With r2SCAN with HSE06 band edges, we obtain for copper replacing indium in wurtzite indium nitride (P63mc, no. 186) (μ_Cu − μ_Cu(elemental) = -0.23 eV, μ_In − μ_In(elemental) = 0 eV) (remark: an unsure finite-size correction; not checked against measurements) a defect formation energy of the +2 charge state for E_F at the valence band edge of 2.70 eV, a defect formation energy of the +1 charge state for E_F at the valence band edge of 3.04 eV, a defect formation energy of the 0 charge state for E_F at the valence band edge of 3.66 eV, a defect formation energy of the -1 charge state for E_F at the valence band edge of 4.83 eV and a ΔH_f (E_F = E_VBM + E_g/2) of 3.38 eV. With r2SCAN with HSE06 band edges, we obtain for calcium replacing zirconium in monoclinic zirconia (best-case growth conditions for incorporation, μ_Ca = -5.67 eV and μ_Zr = -9.04 eV with the elemental standard states as zero) (remark: not checked against measurements) a defect formation energy of the 0 charge state for E_F at the valence band edge of 3.22 eV, a defect formation energy of the -2 charge state for E_F at the valence band edge of 5.56 eV and a ΔH_f (E_F = E_VBM + E_g/2) of 0.35 eV. With r2SCAN with HSE06 band edges, we obtain for sulfur replacing oxygen in β-gallium oxide (Wyckoff position 4i, 3-fold coordinated by Ga at 1.91 Å on average, chemical potentials chosen to minimize the formation energy, μ_S = 0 eV and μ_O = -2.13 eV referenced to the elements) (remark: an unsure finite-size correction; not checked against measurements) a defect formation energy of the +6 charge state for E_F at the valence band edge of -6.57 eV, a defect formation energy of the +4 charge state for E_F at the valence band edge of -3.89 eV and a defect formation energy of the +3 charge state for E_F at the valence band edge of -2.37 eV. With r2SCAN with HSE06 band edges, we obtain for antimony replacing gallium in CuAu-ordered Ga0.5Al0.5As (alloy with ordered site occupancies, growth conditions best suited to forming the defect, μ_Sb − μ_Sb(elemental) = 0 eV, μ_Ga − μ_Ga(elemental) = -0.9 eV) (remark: not checked against measurements) a defect formation energy of the +2 charge state for E_F at the valence band edge of -0.09 eV, a defect formation energy of the +1 charge state for E_F at the valence band edge of 0.64 eV, a defect formation energy of the 0 charge state for E_F at the valence band edge of 1.80 eV, a defect formation energy of the -1 charge state for E_F at the valence band edge of 3.74 eV, a defect formation energy of the -2 charge state for E_F at the valence band edge of 5.89 eV and a defect formation energy of the -3 charge state for E_F at the valence band edge of 8.33 eV. Calculations on vanadium replacing zirconium in PZT 50/50 (R3m, no. 160) (best-case growth conditions for incorporation, μ_V = -3.65 eV and μ_Zr = -6.26 eV with the elemental standard states as zero) with r2SCAN with HSE06 band edges (remark: not checked against measurements) yield a defect formation energy of the +1 charge state for E_F at the valence band edge of -1.77 eV, a defect formation energy of the 0 charge state for E_F at the valence band edge of 0.37 eV, a defect formation energy of the -1 charge state for E_F at the valence band edge of 2.86 eV, a defect formation energy of the -2 charge state for E_F at the valence band edge of 5.75 eV and a ΔH_f (E_F = E_VBM + E_g/2) of 0.17 eV. With r2SCAN with HSE06 band edges, we obtain for chlorine at an interstitial site in α-tellurium dioxide (dopant-favourable growth limit, μ_Cl − μ_Cl(elemental) = -1.2 eV) (remark: a lower state may be missing; not checked against measurements) a defect formation energy of the +1 charge state for E_F at the valence band edge of 2.23 eV, a defect formation energy of the -1 charge state for E_F at the valence band edge of 5.21 eV and a ΔH_f (E_F = E_VBM + E_g/2) of 3.12 eV. Calculations on carbon replacing boron in c-boron arsenide (best-case growth conditions for incorporation, μ_C = 0 eV and μ_B = -0.24 eV with the elemental standard states as zero) with r2SCAN with HSE06 band edges (remark: not checked against measurements) yield a defect formation energy of the +1 charge state for E_F at the valence band edge of 1.65 eV, a defect formation energy of the 0 charge state for E_F at the valence band edge of 3.12 eV and a ΔH_f (E_F = E_VBM + E_g/2) of 2.56 eV. Calculations on Mo on Al's site in YAG (Y3Al5O12) (Ia-3d) (on the 16a site with 6 O neighbours at a mean 1.92 Å, in the growth that favours it most, with chemical potentials relative to the elements of -0.06 eV for Mo and -3.56 eV for Al) with r2SCAN with HSE06 band edges (remark: not checked against measurements) yield a defect formation energy of the +2 charge state for E_F at the valence band edge of -5.24 eV, a defect formation energy of the +1 charge state for E_F at the valence band edge of -2.56 eV, a defect formation energy of the 0 charge state for E_F at the valence band edge of 1.07 eV and a ΔH_f (E_F = E_VBM + E_g/2) of 0.56 eV.